Calculated properties

wurtzite aluminium nitride (space group P6_3mc, no. 186)
functional: optB88-vdW//rev-vdW-DF2
remark: not checked against measurements
enthalpy of formation: -1.7 eV atom⁻¹
expt.: formation enthalpy -318 kJ/mol (hexagonal, 298 K)

single gas-phase pair of neutral Sc and Mn atoms, pair energy minus the sum of the isolated-atom energies, lowest state found
functional: scalar-relativistic CCSD(T)
remark: not checked against measurements
E_int at R = 0.25 Å: 6150.5 eV
E_int at R = 0.3 Å: 3962.0 eV
E_int at R = 0.35 Å: 2650.0 eV
E_int at R = 0.4 Å: 1847.4 eV
E_int at R = 0.45 Å: 1339.9 eV
E_int at R = 0.5 Å: 1000.3 eV

amorphous HfO2 with 6.7 OH/nm², reaction O-H* + Ti(NMe2)4 → O-Ti(NMe2)3* + HNMe2 (Ti(NMe2)4 = tetrakis(dimethylamido)titanium), 1.19 nm² supercell
functional: ωB97M-V//r2SCAN+rVV10
remark: r2SCAN+rVV10 missed its lab check on barriers; one patch of a glass that a learned potential made; other bonds change too
energy of the transition state with respect to the separated reactants: -1.48 eV

hafnium(IV) carbide (space group Fm-3m, no. 225), 1/6[-1-12](111) slip
functional: RPBE on r2SCAN geometries
remark: not checked against measurements; the energy rises all the way to the end
unstable stacking fault energy γ_usf with relaxation only normal to the slip plane: 2695 mJ/m²

a-In-Ga-O (cation ratio In:Ga = 1:1), O atom (bonded to 2 In and 1 Ga at 1.84 to 2.16 Å), non-defective cell, melt-quench realization 1
functional: r2SCAN with semicore states
remark: such values missed their lab check; a learned potential made the glass
NQCC C_Q for ¹⁷O: 3.90 MHz

a vacancy of O at the 180° domain wall on (010) in polar orthorhombic (Pca21) Hf0.5Zr0.5O2, with the tetragonal pattern reversed and the polar layers in register, which is locally Pbca, cations ordered in planes that alternate along c, charge 0, defect at (0.25, 0.75, 0.25) of the non-polar parent's cell, 3-fold O site, one defect per 53 Å² of wall, wall moving with oxygen crossing the cation plane
functional: r2SCAN+rVV10
remark: not checked against measurements
barrier to the wall stepping through the defect in the more favourable direction: 0.675 eV
barrier to the wall stepping through the defect in the less favorable direction: 0.744 eV
overall DW propagation barrier across the defect site (easier direction): 0.795 eV
overall barrier to wall passage through the defect, higher-barrier direction: 0.809 eV
pristine-wall migration barrier for the same area of wall: 0.743 eV

wurtzite GaN with Li on 12.5% of the cation sites and Ti on 25% of the cation sites, stress-free, one quasi-random Ga30Ti12Li6N48 cell
functional: r2SCAN+rVV10
effective number of nearest neighbors of N: 3.9
average length of bonds to N: 1.948 angstrom

InGaZnO4 (space group P2/m), S on O's site, with its cations ordered, on the O site with 2 Ga + 2 Zn neighbours at a mean 1.99 Å, net spin 1 μB at charge +3 and 0 μB at charge +2, in a metastable form at charge +3
functional: HSE
remark: one charge is never the lowest (negative U); an unsure charge correction; such values missed their lab check
FWHM at 0 K of the luminescence from electron capture by a centre of charge +3: 0.42 eV

β-Si3N4(0001) with 6.0 NH2 and 6.0 NH per nm², etch step (*N)2(*NH)SiF + HF(g) → (*N)2SiF2···*NH2 (HF adding across the Si-N back bond (to *NH); biaxially strained by -4%), 1.38 nm² cell
functional: RPBE//r2SCAN+rVV10
remark: r2SCAN+rVV10 missed its lab check on barriers; a lower path may exist
activation barrier relative to the adsorbed reactants: 1.67 eV
energy of the transition state with respect to the infinitely separated reactants: 1.45 eV
reverse barrier: 0.59 eV

H atom transfer from adsorbed HCN to the Si-terminated (112) surface of tetragonal WSi2, leaving CN*
functional: RPBE//rev-vdW-DF2
remark: the surface itself rearranges
E_a from the adsorbed reactant: 1.10 eV

surface-hydroxylated (0001) α-Al2O3 (areal density of bridging OH = 15.3 nm⁻²), surface O atom (bonded to H and 2 Al, and to In of the adsorbate; donating 2 H bonds to O; 0.1 Å above the adsorbate-free surface's top heavy atom) beside intact adsorbed InMe3, surface coverage 0.73 nm⁻²
functional: r2SCAN ΔSCF on r2SCAN+rVV10 geometries
remark: its lab check passed, but had no case like this
O 1s core-electron binding energy (CEBE) from the adsorbate-free substrate's vacuum level on a scale anchored to one measured line: 535.89 eV
O 1s binding energy shift relative to the substrate peak: 1.65 eV
ΔBE_initial(O 1s) vs. substrate peak: 1.35 eV
final-state term of ΔE_B(O 1s) relative to the substrate peak: 0.30 eV

Mo substituting for Si at the (011) twin boundary in C54 TiSi2, 3.53 solute atoms per nm², with a the shortest axis and c the longest
functional: r2SCAN + Landauer transport
remark: this method missed its lab check on pure metals' clean boundaries; may not be converged
solute contribution to the specific grain boundary resistance: 0.85 fΩ m²
areal resistance: 1.68 fΩ m²
average probability of electron reflection: 50.6 %
Landauer G/A: 0.3019 ×10¹⁵ S/m²